Calculated properties

| Compound | System | Functional | Remark | log10 of the net turnover frequency in s⁻¹ at 150 °C, neglecting competing reactions | log10 of the net turnover frequency in s⁻¹ at 250 °C, neglecting competing reactions | log10 of the net turnover frequency in s⁻¹ at 350 °C, neglecting competing reactions |
|---|---|---|---|---|---|---|
| amorphous SiO$_2$ film surface with an areal OH density of 4.1/nm² | reaction O-[C3H9Si]* + AlMe2(OiPr) → O-AlMe(OiPr)* + [C3H9Si]Me (AlMe2(OiPr) = isopropoxodimethylaluminium) at a full inhibitor layer of (dimethylamino)trimethylsilane (bound by SiMe3(NMe2) + H* → SiC3H9* + C2H7N; 2.8 per nm²), less one molecule per cell,, A = 1.45 nm², P = 10 Pa | transition-state theory on r2SCAN+rVV10 | not checked against measurements; one patch of a glass that a learned potential made; the slab has a lower form; with estimated vibrations | -9.4 | -8.2 | -7.3 |